Computed values

Calculations on lithium thorium copper phosphide (LiThCuP2) [#156] with DFT (r2SCAN) (remark: without LO-TO splitting) yield a highest-frequency Γ mode without LO–TO splitting of 472 1/cm.